Calculated properties

elpasolite cesium sodium iron chloride(110) surface (10.9 Å film) was studied in DFT-HSE06, where its ionization energy equals 7.45 eV.
Within HSE12, the (001) surface of MgH2OCl2 (Pnma) (16.9 Å film) is found to have an ionization energy of 6.84 eV.
As2BaCaZn(110) surface (Cmc21, #36) (12.5 Å film) was studied in vdW-DF-C09, where its ionization energy equals 2.46 eV.
Within r2SCAN+D3(BJ), a 2D sheet of Hf4Se8Te2Zr (Cm, #8) (1 layer) is found to have an ionization energy of 5.19 eV.
A 2D sheet of Bi5SbSe2Te7 (Cm, #8) (1 layer) was studied in HSE06+D3, where its ionization energy equals 5.57 eV.
Within DFT-HSE06, La2OSe2(100) surface (Cmc21, #36) (6.2 Å film) is found to have an ionization energy of 4.76 eV.
Within PBEsol+D3, a 2D sheet of Al2B4N5P (R3, #146) (1 layer) (remark: doubtful) is found to have an ionization energy of 5.41 eV.
Within DFT-HSE06, BiInS2(010) surface (C2/m, #12) (7.4 Å film) is found to have an ionization energy of 4.78 eV.